* Ti$_2$MoNi intermetallic (space group Fm$\bar{3}$m, cubic): optB88-vdW+SOC computed band gap 0.00 eV
* aluminum nitride: DD-RSH-CAM computed band gap 6.39 eV; vs measured: band gap = 6.0 eV (hexagonal)
* BaPtCd$_3$ intermetallic (space group I4mm, tetragonal): HSE06 computed band gap 0.00 eV
* strontium magnesium phosphide SrMg$_2$P$_2$ (space group I4/mmm, tetragonal): PBEsol computed band gap 0.43 eV
* L12 titanium trialuminide: GW (G0W0@PBEsol) computed band gap 0.00 eV; vs measured: TiAl3 (phase not stated): band gap = 0 eV (metallic, no gap)
* Nb$_2$CrMn intermetallic (space group Fm$\bar{3}$m, cubic), +2% uniaxial strain along [001]: r2SCAN computed band gap 0.00 eV
* W$_2$Al intermetallic (space group I4/mmm, tetragonal), on the lattice of V2Al: HSEsol+SOC computed band gap 0.00 eV
* sodium silver gold carbide Na$_3$Ag$_2$AuC$_6$ (space group C2/m, monoclinic): evGW0@r2SCAN computed band gap 2.80 eV
* lanthanum lutetium niobium oxide LaLuNb$_2$O$_8$ (space group I$\bar{4}$, tetragonal): DD-RSH-CAM computed band gap 6.97 eV
* TiPdCu (space group I4mm): WC computed band gap 0.00 eV
* HPbSeCl (space group C2/m, monoclinic), +1.5% biaxial strain in the (001) plane: r2SCAN+rVV10 computed band gap 2.05 eV
* Ga$_2$BP$_3$ (space group P3m1, trigonal): HSE03 computed band gap 1.36 eV
* calcium platinum nickel germanide Ca$_2$PtNiGe$_2$ (space group P$\bar{4}$m2, tetragonal): r2SCAN computed band gap 0.00 eV
* Pt4Sn3SiS4 (space group P1): OFR2 computed band gap 0.71 eV
* tantalum molybdenum silicide Ta$_5$MoSi$_2$ (space group P$\bar{4}$m2, tetragonal): r2SCAN+SOC computed band gap 0.00 eV
* MgCdZnSe$_2$S (space group C2, monoclinic): HSE06 computed band gap 2.55 eV